Calculated properties

Compound  Symmetry  Method  Remark  Result
Ti3ScAs2  I4mm  DFT (r2SCAN)  -  crystal elongation from the Wulff construction 1; particle flatness (Wulff model) 1.06; weighted surface energy γ̄ (Wulff shape) 1.49 J m-2; energy of formation of a 5 nm nanocrystal -0.813 eV/atom; sphericity of the Wulff shape 0.93
CuTiO3 (copper titanate)  P21/c  DFT (r2SCAN)  with most of the surface rearranged  crystal elongation from the Wulff construction 1.15; particle flatness (Wulff model) 1.146; Wulff area fraction of the main facet family 37 %; weighted surface energy γ̄ (Wulff shape) 0.87 J m-2; energy of formation of a 5 nm nanocrystal -2.134 eV/atom
Ta3S2  Aem2  r2SCAN+rVV10  -  crystal elongation from the Wulff construction 1.71; particle flatness (Wulff model) 2.48; Wulff area fraction of the main facet family 58 %; weighted surface energy γ̄ (Wulff shape) 0.825 J m-2; energy of formation of a 5 nm nanocrystal -0.732 eV/atom; sphericity of the Wulff shape 0.71
Sr3MgIrO6  R-3c  DFT (r2SCAN)  -  crystal elongation from the Wulff construction 1.24; particle flatness (Wulff model) 1; Wulff area fraction of the main facet family 46 %; weighted surface energy γ̄ (Wulff shape) 1.159 J m-2; energy of formation of a 5 nm nanocrystal -2.376 eV/atom; sphericity of the Wulff shape 0.94
ZnAu3Ba3  C2/m  r2SCAN+rVV10  -  crystal elongation from the Wulff construction 1.09; particle flatness (Wulff model) 1.149; Wulff area fraction of the main facet family 26 %; weighted surface energy γ̄ (Wulff shape) 0.61 J m-2; energy of formation of a 5 nm nanocrystal -0.505 eV/atom; sphericity of the Wulff shape 0.92
ordered Hf0.25Zr0.75O2  I-42m  DFT (r2SCAN)  -  crystal elongation from the Wulff construction 1; particle flatness (Wulff model) 1.19; weighted surface energy γ̄ (Wulff shape) 1.36 J m-2; energy of formation of a 5 nm nanocrystal -3.599 eV/atom; sphericity of the Wulff shape 0.92; A({001})/A_total from the Wulff construction 0.1 %
Bi2SnPt3  Cmcm  r2SCAN+rVV10  -  crystal elongation from the Wulff construction 1.27; particle flatness (Wulff model) 1.18; Wulff area fraction of the main facet family 25 %; weighted surface energy γ̄ (Wulff shape) 1.00 J m-2; energy of formation of a 5 nm nanocrystal -0.196 eV/atom; sphericity of the Wulff shape 0.94
MgCa3O  Pm-3m  r2SCAN+rVV10  -  crystal elongation from the Wulff construction 1; particle flatness (Wulff model) 1; Wulff area fraction of the main facet family 48 %; weighted surface energy γ̄ (Wulff shape) 0.755 J m-2; energy of formation of a 5 nm nanocrystal -1.123 eV/atom; sphericity of the Wulff shape 0.94
Mg3Sc9O2  P-3m1  DFT (r2SCAN)  -  crystal elongation from the Wulff construction 1; particle flatness (Wulff model) 1.05; Wulff area fraction of the main facet family 37 %; weighted surface energy γ̄ (Wulff shape) 1.171 J m-2; energy of formation of a 5 nm nanocrystal -0.729 eV/atom; sphericity of the Wulff shape 0.93
Sn3Sc  Pm-3m  r2SCAN+rVV10  -  crystal elongation from the Wulff construction 1; particle flatness (Wulff model) 1; weighted surface energy γ̄ (Wulff shape) 0.545 J m-2; energy of formation of a 5 nm nanocrystal -0.163 eV/atom; sphericity of the Wulff shape 0.96
Ti4FeCoS8  P-1  DFT (r2SCAN)  -  crystal elongation from the Wulff construction 1.04; particle flatness (Wulff model) 1.337; weighted surface energy γ̄ (Wulff shape) 0.56 J m-2; energy of formation of a 5 nm nanocrystal -1.253 eV/atom; sphericity of the Wulff shape 0.86
CsMn4S8  R-3m  DFT (r2SCAN)  -  crystal elongation from the Wulff construction 1; particle flatness (Wulff model) 2.2; weighted surface energy γ̄ (Wulff shape) 0.258 J m-2; energy of formation of a 5 nm nanocrystal -0.877 eV/atom
Ga2Sr3O6  I4/mmm  r2SCAN+rVV10  -  crystal elongation from the Wulff construction 1; particle flatness (Wulff model) 1.137; Wulff area fraction of the main facet family 35 %; weighted surface energy γ̄ (Wulff shape) 1.09 J m-2; energy of formation of a 5 nm nanocrystal -2.599 eV/atom; sphericity of the Wulff shape 0.92
α-manganese dioxide  -  r2SCAN+U  -  crystal elongation from the Wulff construction 1.63; particle flatness (Wulff model) 1; Wulff area fraction of the main facet family 38 %; weighted surface energy γ̄ (Wulff shape) 1.16 J m-2; energy of formation of a 5 nm nanocrystal -1.720 eV/atom; sphericity of the Wulff shape 0.90
LaCa3O4  C2/m  DFT (r2SCAN)  -  crystal elongation from the Wulff construction 1.02; particle flatness (Wulff model) 1.083; weighted surface energy γ̄ (Wulff shape) 0.70 J m-2; energy of formation of a 5 nm nanocrystal -3.004 eV/atom; sphericity of the Wulff shape 0.89
laihunite (Fe3Si2O8)  -  DFT (r2SCAN)  -  crystal elongation from the Wulff construction 1.29; particle flatness (Wulff model) 1.05; Wulff area fraction of the main facet family 29 %; weighted surface energy γ̄ (Wulff shape) 0.84 J m-2; energy of formation of a 5 nm nanocrystal -2.113 eV/atom; sphericity of the Wulff shape 0.91